When a Ga atom (neighbours O at 1.89, 1.94, 1.97 and 2.04 Å; H at 1.58 Å; nearest metal Ga at 2.96 Å; 1.58 Å from the defect) at interstitial H (charge -1; as H on metal; nearest metals Ga at 1.6 Å, Ga at 1.9 Å, Ga at 2.6 Å, Ga at 2.9 Å and Ga at 3.0 Å) in In-Ga-O in the amorphous phase (In:Ga at. ratio 1:5) is calculated with DFT (r2SCAN) (remark: not checked against measurements; a learned potential made the glass; usually not the lowest form at this charge; without the cell's charged background, about 0.2 eV higher per unit of positive charge; with the core hole its sign may differ), the ΔE$_{B}$(Ga 1s, initial state) with respect to the pristine-film Ga average is 0.22 eV and the defect-induced initial-state shift in the Ga 1s binding energy of the same atom is -0.64 eV.
When a Ga atom (bonded to 4 O; 3.77 Å from the defect) at an O vacancy holding one H (charge -1; as H on metal; the missing O was bonded to 2 Ga and 1 Zn; nearest metals Zn at 1.6 Å, Ga at 1.7 Å, Ga at 1.9 Å, Ga at 3.2 Å and Ga at 3.2 Å) in amorphous oxide with a metal composition of In:Ga:Zn = 1:4:1 is calculated with DFT (r2SCAN) (remark: not checked against measurements; a learned potential made the glass; metals trap two of the electrons, and in HSE06 such forms are almost never as stable as charge +1; without the cell's charged background, about 0.2 eV higher per unit of positive charge; with the core hole its sign may differ), the ΔE$_{B}$(Ga 1s, initial state) with respect to the pristine-film Ga average is 0.48 eV and the defect-induced initial-state shift in the Ga 1s binding energy of the same atom is 0.01 eV.
When a Ga atom (bonded to 4 O; 3.56 Å from the defect) at interstitial H (charge -1; as H on metal; nearest metals Ga at 1.7 Å, In at 2.1 Å, Zn at 3.5 Å, Ga at 3.6 Å and Ga at 3.8 Å) in amorphous oxide with a metal composition of In:Ga:Zn = 1:2:1 is calculated with DFT (r2SCAN) (remark: not checked against measurements; a learned potential made the glass; usually not the lowest form at this charge; includes a lasting rearrangement of the glass; without the cell's charged background, about 0.2 eV higher per unit of positive charge; with the core hole its sign may differ), the ΔE$_{B}$(Ga 1s, initial state) with respect to the pristine-film Ga average is -0.05 eV and the defect-induced initial-state shift in the Ga 1s binding energy of the same atom is -0.27 eV.
We ran DFT (r2SCAN) on a Ga atom (bonded to 4 O; 3.49 Å from the defect) at an O vacancy holding two H (charge 0; as two H on metals; the missing O was bonded to 1 In, 1 Ga and 1 Zn; nearest metals Ga at 1.7 Å, Zn at 2.0 Å, In at 2.6 Å, Zn at 3.0 Å and In at 3.6 Å) in InGaZnO$_{4}$ (amorphous, low density, 5.24 g/cm³) (remark: not checked against measurements; a learned potential made the glass; includes a lasting rearrangement of the glass; with the core hole its sign may differ) and found that its ΔE$_{B}$(Ga 1s, initial state) with respect to the pristine-film Ga average is 0.09 eV and its defect-induced initial-state shift in the Ga 1s binding energy of the same atom is -0.03 eV.
We ran DFT (r2SCAN) on a Ga atom (bonded to 5 O; 3.50 Å from the defect) at an O vacancy (charge +2; the missing O was bonded to 1 In and 2 Ga; nearest metals Ga at 2.1 Å, Ga at 2.2 Å, In at 2.9 Å, In at 3.3 Å and Ga at 3.4 Å) in In-Ga-O in the amorphous phase (In:Ga at. ratio 1:2) (remark: not checked against measurements; a learned potential made the glass; without the cell's charged background, about 0.2 eV higher per unit of positive charge; with the core hole its sign may differ) and found that its ΔE$_{B}$(Ga 1s, initial state) with respect to the pristine-film Ga average is -0.13 eV and its defect-induced initial-state shift in the Ga 1s binding energy of the same atom is 0.53 eV.
When a Ga atom (neighbours O at 1.86, 1.96, 1.98 and 2.14 Å; H at 1.62 Å; nearest metal Ga at 3.07 Å; 1.62 Å from the defect) at interstitial H (charge -1; as H on metal; nearest metals Ga at 1.6 Å, Ga at 1.9 Å, Ga at 2.9 Å, Ga at 3.0 Å and Ga at 3.4 Å) in amorphous Ga2O3 is calculated with DFT (r2SCAN) (remark: not checked against measurements; a learned potential made the glass; usually not the lowest form at this charge; includes a lasting rearrangement of the glass; without the cell's charged background, about 0.2 eV higher per unit of positive charge; with the core hole its sign may differ), the ΔE$_{B}$(Ga 1s, initial state) with respect to the pristine-film Ga average is -0.13 eV and the defect-induced initial-state shift in the Ga 1s binding energy of the same atom is -0.09 eV.
We ran DFT (r2SCAN) on a Ga atom (bonded to 4 O; 3.90 Å from the defect) at interstitial H (charge +1; as a hydroxyl; nearest metals Ga at 2.3 Å, Ga at 2.8 Å, Ga at 2.9 Å, Zn at 2.9 Å and Ga at 3.1 Å) in Ga-Zn-O in the amorphous phase (Ga:Zn at. ratio 5:1) (remark: not checked against measurements; a learned potential made the glass; without the cell's charged background, about 0.2 eV higher per unit of positive charge; with the core hole its sign may differ) and found that its ΔE$_{B}$(Ga 1s, initial state) with respect to the pristine-film Ga average is -0.24 eV and its defect-induced initial-state shift in the Ga 1s binding energy of the same atom is -0.09 eV.
When a Ga atom (with a share of the trapped electrons; neighbours O at 1.86, 1.90 and 1.93 Å; nearest metal In at 2.69 Å; 4.2 Å from the defect) at an O vacancy holding one H (charge -1; as H on metal; the missing O was bonded to 1 In, 1 Ga and 2 Zn; nearest metals Zn at 1.8 Å, Zn at 1.9 Å, Ga at 2.1 Å, In at 2.4 Å and In at 3.4 Å) in amorphous In-Ga-Zn oxide (In:Ga:Zn = 2:3:1) is calculated with DFT (r2SCAN) (remark: not checked against measurements; a learned potential made the glass; metals trap two of the electrons, and in HSE06 such forms are almost never as stable as charge +1; without the cell's charged background, about 0.2 eV higher per unit of positive charge; with the core hole its sign may differ), the ΔE$_{B}$(Ga 1s, initial state) with respect to the pristine-film Ga average is -0.07 eV and the defect-induced initial-state shift in the Ga 1s binding energy of the same atom is -0.44 eV.
When a Ga atom (bonded to 4 O; 2.93 Å from the defect) at interstitial H (charge -1; as H on metal; nearest metals Zn at 1.6 Å, Zn at 2.0 Å, Zn at 2.4 Å, Ga at 2.5 Å and Ga at 2.9 Å) in Ga-Zn-O in the amorphous phase (Ga:Zn at. ratio 1:2) is calculated with DFT (r2SCAN) (remark: not checked against measurements; a learned potential made the glass; usually not the lowest form at this charge; includes a lasting rearrangement of the glass; without the cell's charged background, about 0.2 eV higher per unit of positive charge; with the core hole its sign may differ), the ΔE$_{B}$(Ga 1s, initial state) with respect to the pristine-film Ga average is -0.67 eV and the defect-induced initial-state shift in the Ga 1s binding energy of the same atom is 0.00 eV.
We ran DFT (r2SCAN) on a Ga atom (bonded to 5 O; 3.22 Å from the defect) at an O vacancy holding one H (charge -1; as H on metal; the missing O was bonded to 1 In, 1 Ga and 2 Zn; nearest metals Ga at 1.8 Å, Zn at 2.1 Å, In at 2.4 Å, Zn at 2.7 Å and Ga at 3.2 Å) in amorphous oxide with a metal composition of In:Ga:Zn = 3:2:1 (remark: not checked against measurements; a learned potential made the glass; it may ionize in a larger cell; metals trap two of the electrons, and in HSE06 such forms are almost never as stable as charge +1; without the cell's charged background, about 0.2 eV higher per unit of positive charge; with the core hole its sign may differ) and found that its ΔE$_{B}$(Ga 1s, initial state) with respect to the pristine-film Ga average is 0.01 eV and its defect-induced initial-state shift in the Ga 1s binding energy of the same atom is 0.11 eV.
When a Ga atom (bonded to 4 O; 3.48 Å from the defect) at interstitial H (charge +1; as a hydroxyl; nearest metals Ga at 2.3 Å, Ga at 2.5 Å, Ga at 2.5 Å, Ga at 2.7 Å and Zn at 2.8 Å) in amorphous Ga-Zn oxide (Ga:Zn = 2:1) is calculated with DFT (r2SCAN) (remark: not checked against measurements; a learned potential made the glass; includes a lasting rearrangement of the glass; without the cell's charged background, about 0.2 eV higher per unit of positive charge; with the core hole its sign may differ), the ΔE$_{B}$(Ga 1s, initial state) with respect to the pristine-film Ga average is 0.19 eV and the defect-induced initial-state shift in the Ga 1s binding energy of the same atom is -0.01 eV.
We ran DFT (r2SCAN) on a Ga atom (neighbours O at 1.83, 1.83 and 1.85 Å; H at 1.61 Å; nearest metal Zn at 2.89 Å; 1.61 Å from the defect) at an O vacancy holding two H (charge +2; as one H on metal and a hydroxyl; the missing O was bonded to 1 Ga and 3 Zn; nearest metals Ga at 1.8 Å, Zn at 1.9 Å, Zn at 2.5 Å, Ga at 3.2 Å and Zn at 3.2 Å) in Ga-Zn-O in the amorphous phase (Ga:Zn at. ratio 1:5) (remark: not checked against measurements; a learned potential made the glass; without the cell's charged background, about 0.2 eV higher per unit of positive charge; with the core hole its sign may differ) and found that its ΔE$_{B}$(Ga 1s, initial state) with respect to the pristine-film Ga average is 0.53 eV and its defect-induced initial-state shift in the Ga 1s binding energy of the same atom is 0.29 eV.